First-principles data

According to r2SCAN meta-GGA, Ta5Nb4Pd2 (C2/m) has a plasma frequency of 3.84 eV, a rms Fermi velocity of 3.70 ×10⁵ m/s, a resistivity times mean free path of 13.5 ×10⁻¹⁶ Ω m², a lowest plasma frequency of 3.18 eV, a highest plasma frequency of 4.38 eV and a resistivity times mean free path along best axis of 10.8 ×10⁻¹⁶ Ω m².